Computed values

When Ba2Ga4PSe7 (P2) (far pair) is calculated with r²SCAN+D3(BJ)-ATM (remark: doubtful: it includes the strain energy of another functional's geometry), the interaction energy of the pair (negative for attraction) is -0.003 eV.
We ran WC on Ga14Se7Bi2Te12 (No. 1) (close dopant pair) (remark: doubtful: it includes the strain energy of another functional's geometry) and found that its interaction energy of the pair (negative for attraction) is -0.196 eV.
When Ga2Al5GeSb8 (No. 5) (distant dopant pair) is calculated with r²SCAN (remark: doubtful), the interaction energy of the pair (negative for attraction) is -0.053 eV.
When Pb6Sn2Se2AsTe5 (No. 160) (pair in the middle configuration) is calculated with r²SCAN (remark: doubtful: the cell, or its vacuum, may be too small for this result), the interaction energy of the pair (negative for attraction) is 0.188 eV.